First-principles data

crystal, space group, system, theory, remark, no-phonon line energy for hole trapping by the defect in charge state +1 [eV], "relaxation energy E_rel (hole capture, initial charge +1) [eV]", "⟨ħω⟩ (h⁺ capture, initial q = +1) [meV]", lower bound on the Huang–Rhys factor S for hole capture in charge state +1, crossing-point barrier for nonradiative multiphonon hole capture by the center in charge state +1 [eV], "free-to-bound emission peak (radiative hole capture, initial q = +1) [eV]"
La3YO6, Ia-3, O vacancy, hybrid DFT (HSE06), further charges may be stable, 2.92, 0.76, 51, 15.0, 1.54, 2.16
In2BaO4, #11, In interstitial, r2SCAN with HSE06 band edges, further charges may be stable, 1.95, 0.90, 45, 19.8, 0.31, 1.05